Simulation summary

Within phonons alone in PBEsol, at 300 K, WRh3 in P63/mmc is found to have an electron MFP at 300 K of 7.1 nm.
Th2CN in R-3m was studied in phonons alone in PBEsol, at 300 K, where its electron MFP at 300 K equals 5.6 nm.
Within phonons alone in PBEsol, at 300 K, Hf2InC MAX phase in P63/mmc is found to have an electron MFP at 300 K of 16.8 nm.